DFT results

## Rb2B9C2N7 in #38
r²SCAN results
volume: 14.4 Å³ per atom

## AlSb, doped with 10^19.5 cm⁻³ Be, grown at 900 °C with anion share 1
HSE (33% exact exchange) defect and phase energies with PBEsol corrections in mass action results
remark: in holes, at the solubility limit
log10 of the doping limit per cm³: 19.65